DFT results

compound, symmetry, case, functional, remark, ΔEc relative to GaN (HSE06) [eV], HSE06 valence band offset (hole barrier) from GaN [eV], HSE06 limiting barrier height for carriers from GaN [eV]
Sr5LaAlHf3Ge2O18, Cm, "(110)-oriented surface, against: GaN", "band alignment (HSE06, as a correction to r²SCAN)", from the mean of two unlike faces, 2.72, 0.49, 0.49